ZrTi2C2 in R-3m, no. 166, (01-12) face, top layer Ti, then C; r²SCAN; specific surface energy 2.3 J m⁻²
HfNi5 in F-43m, (100) surface, ending in half a plane of Ni over 2 Ni; r²SCAN; specific surface energy 2.4 J m⁻²